| compound | space group | system | functional | remark | effective mass of electrons [m_e] |
|---|---|---|---|---|---|
| Sr₂Al₃GaSe₈ | Pm | lattice fixed to that of Ba₂Al₃GaSe₈ | vdW-DF-C09 | - | 0.22 |
| KBaAs | P-62m | - | r2SCAN meta-GGA | - | 0.25 |
| Li₂Al₂SiS₆ | Cc | - | DFT (PBEsol) | - | 0.41 |
| Mg₂RuH₆ | Fm-3m | pressurized to 3 GPa | DFT (PBEsol) | - | 0.69 |
| Ge₄Se₃Te | Pm | +0.8% uniaxial deformation along [010] | rev-vdW-DF2 | - | 0.23 |
| C₆H₄ClNO | P2₁ | pressurized to 1 GPa | rVV10 | doubtful | 4.88 |
| C₄H₄I₂HgN₂ | C2/c | - | GLLB-SC | doubtful | 0.68 |
| Sr10N4SeS3 | P1 | -1% biaxial strain in the (010) plane | rev-vdW-DF2 | - | 0.27 |